cubic MgO (100) with a tetragonal InGaSb₂ (100) [zincblende (110)] overlayer, coincidence cell 2; r2SCAN+rVV10; ideal work of separation 0.273 J m-2; shortest interatomic distance across the interface 3.28 angstrom; dipole-induced potential shift at the interface 0.457 eV
monoclinic Nb₂O₅ (100) with a cubic Li₂O (111) overlayer; r2SCAN+rVV10; ideal work of separation 1.14 J m-2; shortest interatomic distance across the interface 1.88 angstrom; dipole-induced potential shift at the interface -3.19 eV
trigonal La₂O₃ (0001) with a tetragonal HfO₂ (100) overlayer; r2SCAN+rVV10; ideal work of separation 2.02 J m-2; shortest interatomic distance across the interface 2.09 angstrom; dipole-induced potential shift at the interface 0.393 eV
tetragonal Sr₄P₂O (001) with a tetragonal AlInP₂ (112) [zincblende (110)] overlayer; r2SCAN+rVV10; ideal work of separation 0.871 J m-2; shortest interatomic distance across the interface 2.24 angstrom; dipole-induced potential shift at the interface 1.95 eV
tetragonal NbIr (101) with a cubic LaTe (100) overlayer; r2SCAN+rVV10; ideal work of separation 2.47 J m-2; shortest interatomic distance across the interface 2.80 angstrom; Φ(film) − Φ(substrate) -1.62 eV
Fm-3m SnTe(100) on P42/mnm MgF2(100); r2SCAN+rVV10; ideal work of separation 0.304 J m-2; shortest interatomic distance across the interface 2.72 angstrom; dipole-induced potential shift at the interface -0.300 eV
tetragonal InPS₄ (100) with a trigonal PdTe₂ (0001) overlayer; r2SCAN+rVV10 (remark: this method failed a lab check: work of separation); ideal work of separation 0.216 J m-2
cubic Cu (100) with a hexagonal Sc₅Si₃ (0001) overlayer, coincidence cell 2; r2SCAN+rVV10; ideal work of separation 3.06 J m-2; shortest interatomic distance across the interface 2.30 angstrom; Φ(film) − Φ(substrate) -1.86 eV
P-3m1 CaO2H2(0001) on R-3m Sb2Te3(0001); r2SCAN+rVV10; ideal work of separation 0.208 J m-2; shortest interatomic distance across the interface 2.57 angstrom; dipole-induced potential shift at the interface -0.183 eV
CoAl (110)–HfC (001) interface; r2SCAN+rVV10; ideal work of separation 2.69 J m-2; W_adh (upper limit 2 × metal surface energy) 2.69 J m-2; contact angle (CA) 89.7 degrees; interface spacing 2.15 angstrom
I41/amd Mo2N(001) on C2/m TiO(20-1); r2SCAN+rVV10; ideal work of separation 3.64 J m-2; shortest interatomic distance across the interface 2.07 angstrom; Φ(film) − Φ(substrate) 0.967 eV
cubic Li₂AgSb (100) with a cubic NbN (100) overlayer; r2SCAN+rVV10 (remark: this method failed a lab check: work of separation); ideal work of separation 1.20 J m-2